Computed values

| formula | space group | case | functional | E(compound) − E(competing-phase mixture) in PBEsol [meV/atom] |
|---|---|---|---|---|
| MgRh₂H₆ | I4/mmm, no. 139 | compare: mixture | PBEsol against the same mixture | 100 |
| LiLuGe₂O₆ | P3̄1c, no. 163 | compare: mixture | PBEsol against the same mixture | 48 |
| Li4ZnF6 | C2 | compare: mixture | PBEsol against the same mixture | 18 |
| Zr₄IrSi₄ | C2/m, no. 12 | compare: mixture | PBEsol against the same mixture | 6 |
| CsGeF₃ | R3m, no. 160 | compare: mixture | PBEsol against the same mixture | 75 |
| LiLaO₂ | P2₁/c, no. 14 | compare: mixture | PBEsol against the same mixture | 1 |
| Sc₃Pt₃AlSi₂ | P6̄2m, no. 189 | compare: mixture | PBEsol against the same mixture | 10 |
| Cd(OH)Cl·4H₂O | P1, no. 1 | compare: mixture | PBEsol against the same mixture | 32 |